First-principles data

* Ti2CoAuP2 [Pmn2_1]: PW91 (remark: doubtful: it includes the strain energy of another functional's geometry) formation energy -0.7 eV/atom